[PBEsol] AgMnO2 [P63/mmc] (remark: not the ground state; doubtful: the run may have ended in a false, metastable or unconverged electronic or spin state): net spin moment = 0.96 μB/atom
[r²SCAN] NdB6 (neodymium boride) [Pm-3m]: net spin moment = 0.52 μB/atom
[PBE] G-phase Fe16Ta6Si7: net spin moment = 0.00 μB/atom
[r²SCAN] FeScBC [P4mm]: net spin moment = 0.46 μB/atom
[PBE] 4H-MnSrO3 [P63/mmc], [1-100] axis strained uniaxially by +2.4% (remark: not the ground state): net spin moment = 0.60 μB/atom
[PBE] PMnO3 [P4mm], at 5 GPa: net spin moment = 0.60 μB/atom
[PBEsol] Ba2SmCu3O7 [Pmmm], -3% biaxial strain in the (001) plane: net spin moment = 0.35 μB/atom
[r²SCAN] ScCuCr2S4 (scandium copper chromium sulfide) [P4/mmm]: net spin moment = 0.00 μB/atom
[PBE] intermetallic Ti6Co3Al7 [Pmm2], [100], [010] shear strain component = +2.4%: net spin moment = 0.05 μB/atom
[PBE+U] Rb3VF8 (rubidium vanadium fluoride) [P63mc]: net spin moment = 0.00 μB/atom
[PBE] Fe3CoB4 (iron cobalt boride) [Pm], +3% uniaxial deformation along [010], cell otherwise fixed: net spin moment = 0.43 μB/atom
[PBEsol] EuIn2Si2 (europium indium silicide) [P4mm], [001] axis strained uniaxially by -1.2%: net spin moment = 1.37 μB/atom
[r²SCAN] FeCaSi2O6 [C2/c]: net spin moment = 0.40 μB/atom
[PBE+rVV10L] FeZn3Ni3Ge (iron zinc nickel germanide) [P4mm], constrained to the FeCo3Ni3Ge lattice: net spin moment = 0.32 μB/atom
[PW91] intermetallic PdFe3 [R-3m]: net spin moment = 2.07 μB/atom
[r2SCAN0] CdMnTe2 (cadmium manganese telluride) [Cm]: net spin moment = 0.00 μB/atom